r²SCAN+rVV10 gives the reaction O-H* + SiMe2(NMe2)2 → O-SiMe2(NMe2)* + HNMe2 (first ligand exchange) on SiO2(101) surface (α-cristobalite) bearing 4.9 OH/nm² as single silanols (periodic surface cell, 1.63 nm²) a length of the new Si-O bond in the product of 1.69 Å.